[r2SCAN+rVV10 with HSE06 band edges] WOF4 [I4], Cl on O's site, in the growth that favours it most (remark: further charges may be stable): E_form (EF at midgap) = 0.15 eV
[r²SCAN] La₃AuSnS₇ [P6₃, #173], Mössbauer signal from 197Au nuclei: Au Mössbauer ΔEQ = 4.11 mm/s, principal EFG component Vzz at the Au site = 38.7 ×10²¹ V/m², EFG asymmetry (Au) = 0.00
[r2SCAN with spin–orbit coupling] CaRuIrGa₂ [P4/nmm, #129]: magnetocrystalline anisotropy energy per unit volume = 2.41 MJ/m³, magnetocrystalline anisotropy (MCA) = 1.4 meV per magnetic atom
[r2SCAN+rVV10 shifted to the HSE06 gap] C30H14F10 [P-1]: α at 589 nm (direct transitions only) = 15 per μm
[r2SCAN with spin–orbit coupling] Fe7Ga [I4/mmm]: magnetocrystalline anisotropy energy per unit volume = 0.45 MJ/m³, magnetocrystalline anisotropy (MCA) = 0.038 meV per magnetic atom, magnetocrystalline anisotropy field μ₀H_A = 0.52 T, κ (magnetic hardness) = 0.34, theoretical limit of the magnetic energy product (BH)_max = 692 kJ/m³; vs observed: Fe0.875Ga0.125 (alloy, Im-3m): magnetic anisotropy constant = 0.055 MJ/m³ (single crystal)
[r²SCAN] Ca8IrAu2 [Cm], 197Au Mössbauer spectrum: Au Mössbauer ΔEQ = -2.10 mm/s, principal EFG component Vzz at the Au site = -18.1 ×10²¹ V/m², EFG asymmetry (Au) = 0.77
[r²SCAN] PdAg₂Au [I4/mmm, #139], Mössbauer signal from 197Au nuclei: Au Mössbauer ΔEQ = 0.82 mm/s, principal EFG component Vzz at the Au site = 7.75 ×10²¹ V/m², EFG asymmetry (Au) = 0.00
[r²SCAN] Y₇Ir₂Bi₂ [Imm2, #44]: principal EFG component Vzz at the Ir site = -23.4 ×10²¹ V/m², EFG asymmetry (Ir) = 0.94, unsigned quadrupole coupling constant (QCC) of Ir = 461 MHz, highest nuclear quadrupole resonance frequency of iridium = 262 MHz